First-principles data

Q: What does DFT-PBEsol give for neutral antisite gallium on the calcium sublattice (GaCa) in Ca₂ZnGa₇ (space group P4̄m2) (30-atom cell, chemical potentials of the pure elements)?
A: The E_form is 2.54 eV.

Task: estimate the DFT-r2SCAN result for Y7LuAsP3Te4 (space group C2) (middle pair).
Answer: d_min(Lu–Lu) 4.736 angstrom

Task: estimate the PET-OMAD-S (machine-learned potential) result for Mg₃Ir₂RhGa₃ (space group P6̄2m) (remark: without LO-TO splitting).
Answer: ω_max(Γ) 301 1/cm

Q: What does DFT-PBEsol give for Ba2SrB2O6 (space group C2/m)?
A: The conduction-band effective mass is 0.61 m₀.

Task: estimate the DFT-PBEsol result for the (100) RuZn₃ surface (space group I4/mmm) (d_slab = 3.7 Å).
Answer: surface energy 1.73 J/m^2

Task: estimate the HSEsol result for a (112̄0)-oriented film of Cs₂KI₃ (~10 Å thick ({110} of the parent cubic lattice), outermost Cs replaced by Na).
Answer: E_vac − E_CBM 2.20 eV

Q: What does PBEsol+DMFT give for cobalt at the nickel position (CoNi) (site 1 of 3) in Ca₂Ni₃P₄ (space group P4̄m2) (sublattice concentration 1/12)?
A: The largest local d moment surviving at long times in the paramagnet is 0.297 μ_B and the max. d-shell μ_inst is 1.394 μ_B.

Task: estimate the DFT (LDA) result for Sn2GeTe4 (space group P-1).
Answer: mean density of states in a window of roughly ±0.4 eV centred on E_F 0.413 states/eV per atom